Crystal  Symmetry  Functional  Result  experiment
Sr₁₁Ba₉O₂₀  R3̄m  r2SCAN meta-GGA  density 5.52 g/cc; energy above the convex hull of competing phases 23 meV atom⁻¹; atomization energy per atom 5.23 eV/atom  -
cryolite-type sodium hexafluorovanadate(III)  -  DFT (PBE)  density 2.96 g/cc; energy above the convex hull of competing phases -16 meV atom⁻¹; atomization energy per atom 4.40 eV/atom  density = 3.09 g/cm³ (cryolite, powder)
CoSb2O6  P42/mnm  r²SCAN+U  density 6.50 g/cc; energy above the convex hull of competing phases -136 meV atom⁻¹  -
Co₉Mn₃LaB₆  R3m  r2SCAN meta-GGA  density 7.60 g/cc; energy above the convex hull of competing phases 38 meV atom⁻¹; atomization energy per atom 5.20 eV/atom; DOS at the Fermi level 0.46 per eV per atom  -
ZnWN2  P63mc  r2SCAN meta-GGA  density 10.96 g/cc; energy above the convex hull of competing phases 26 meV atom⁻¹; atomization energy per atom 5.18 eV/atom  -
CrGa4  Im-3m  r2SCAN meta-GGA  density 6.26 g/cc; energy above the convex hull of competing phases -54 meV atom⁻¹; atomization energy per atom 3.07 eV/atom; DOS at the Fermi level 0.08 per eV per atom  -
AgRbC₂  P6̄m2  r2SCAN meta-GGA  density 2.74 g/cc; energy above the convex hull of competing phases 412 meV atom⁻¹; atomization energy per atom 4.33 eV/atom  -
Ag2Cr3O10  P1  r²SCAN+U  density 3.83 g/cc; energy above the convex hull of competing phases 28 meV atom⁻¹  -
NiLaCaO₄  I4mm  r²SCAN+U  density 5.78 g/cc; energy above the convex hull of competing phases 38 meV atom⁻¹; DOS at the Fermi level 0.12 per eV per atom  -
RbPb2Ta3O10  P4/mmm  r²SCAN+rVV10  density 8.49 g/cc; energy above the convex hull of competing phases 23 meV atom⁻¹; atomization energy per atom 6.43 eV/atom  -
RhNaO₂  R3̄m  DFT (PBE)  density 5.88 g/cc; energy above the convex hull of competing phases -36 meV atom⁻¹; atomization energy per atom 4.39 eV/atom  -
Pb₂Ca₃Sr  Pn3̄m  r2SCAN meta-GGA  density 4.49 g/cc; energy above the convex hull of competing phases 59 meV atom⁻¹; atomization energy per atom 2.96 eV/atom  -
TcBaO₃  Pm3̄m  r2SCAN meta-GGA  density 7.14 g/cc; energy above the convex hull of competing phases -70 meV atom⁻¹; atomization energy per atom 5.78 eV/atom  -
Sn₂KCsO₃  R3̄m  DFT (PBE)  density 4.21 g/cc; energy above the convex hull of competing phases 22 meV atom⁻¹; atomization energy per atom 3.88 eV/atom  -
TiThCl₈  C2  r²SCAN+rVV10  density 3.32 g/cc; energy above the convex hull of competing phases 78 meV atom⁻¹; atomization energy per atom 4.34 eV/atom  -
ReLaN₂  I4̄2d  DFT (PBE)  density 9.97 g/cc; atomization energy per atom 6.06 eV/atom; DOS at the Fermi level 0.65 per eV per atom  -